First-principles data

formula & case & theory & remark & result \\
\hline
R3m-phase InGaZnO$_{4}$ doped on the Zn site at Ge/(Ge + Zn) = 11.1 at.% (1.4×10²¹ Ge atoms/cm³) & crystal with Ga and Zn in separate layers, periodic array of neutral dopants, at the undoped r2SCAN lattice, no spin-orbit coupling & TASK on r2SCAN geometries & the same calculation in HSE06 missed its lab check & rise of the absorption edge (undoped host with as many electrons in rigid bands) 1.798 eV; optical effective mass (undoped host with as many electrons in rigid bands) 0.639 m_e; unscreened plasma energy (undoped host with as many electrons in rigid bands) 2.43 eV \\
amorphous In-Ga-Zn-O (In:Ga:Zn = 1:3:6) & O atom (bonded to 1 In, 1 Ga and 1 Zn; 3.15 Å from the defect) at interstitial H (charge -1; as H on metal; nearest metals Zn at 1.7 Å, In at 1.8 Å, In at 2.7 Å, Zn at 3.3 Å and In at 3.4 Å) & HSE06 on r2SCAN geometries & such values missed their lab check; a learned potential made the glass; usually not the lowest form at this charge & quadrupole coupling C_Q of ¹⁷O 6.16 MHz \\
ML PtS$_{2}$/ML Ga$_{2}$S$_{3}$ vdW heterostructure (Ga$_{2}$S$_{3}$ in the polar α-In$_{2}$Se$_{3}$ phase) & 1×1 on 1×1 cells, the polar layer strained to fit, the polar layer's dipole towards PtS2, which lies on its fourfold side & rev-vdW-DF2 & not checked against measurements & valence band maximum relative to the vacuum above -5.618 eV; conduction band minimum relative to the vacuum above -4.784 eV \\
amorphous WSi$_{2}$ with one W atom replaced by Ru & mean over sites & r2SCAN & not checked against measurements; a learned potential made the glass & substitution energy (against bulk Ru and bulk W) -0.85 eV \\
isolated Ir adatom on Rh(111) under 1.5% biaxial compressive strain & - & RPBE & not checked against measurements; functionals disagree on its spin & hopping diffusion barrier in the easiest direction 0.193 eV \\
amorphous In-Ga-O with In:Ga = 3:1 & O atom (bonded to 3 In; to 4 In without the defect; 2.53 Å from the defect) at an O vacancy holding one H (charge -1; as H on metal; the missing O was bonded to 3 In and 1 Ga; nearest metals Ga at 1.6 Å, In at 2.3 Å, In at 2.6 Å, In at 3.0 Å and In at 3.6 Å) & r2SCAN & not checked against measurements; a learned potential made the glass; it may ionize in a larger cell; metals trap two of the electrons, and in HSE06 such forms are almost never as stable as charge +1; without the cell's charged background, about 0.2 eV higher per unit of positive charge; with the core hole its sign may differ & initial-state O 1s binding-energy shift (relative to its element's mean in the defect-free film) -0.45 eV; initial-state O 1s binding-energy shift (relative to the same atom without the defect) -0.54 eV \\
ZnO (P63mc) with Se on 2.78% of the O sites (1.2×10²¹ cm⁻³) & periodic array of neutral dopants, at the undoped r2SCAN lattice, no spin-orbit coupling & LAK on r2SCAN geometries & not checked against measurements & shift on doping of the lowest level into which the valence band edge splits -0.136 eV; spectral weight of the lowest level into which the valence band edge splits 42 %; shift on doping of the second-lowest level into which the valence band edge splits 0.221 eV; spectral weight of the second-lowest level into which the valence band edge splits 50 % \\
amorphous In-Ga-Zn-O (In:Ga:Zn = 5:1:3) & O atom (bonded to 3 In; 2.92 Å from the defect) at an O vacancy holding one H (charge -1; as H on metal; the missing O was bonded to 3 In and 1 Zn; nearest metals In at 1.7 Å, Zn at 2.1 Å, In at 2.5 Å, In at 2.6 Å and In at 3.4 Å) & HSE06 on r2SCAN geometries & such values missed their lab check; a learned potential made the glass; it may ionize in a larger cell; metals trap two of the electrons, and in HSE06 such forms are almost never as stable as charge +1 & quadrupole coupling C_Q of ¹⁷O 4.96 MHz \\